Simulation summary

1. (100)-oriented SrTi4O8 surface (P-1), terminated by 2 O over 2 Ti and, on the other side, terminated by 2 O over SrTi2: r2SCAN+U average surface formation energy 0.95 J m-2, isotropic part of the mean tensile surface stress 0.2 N/m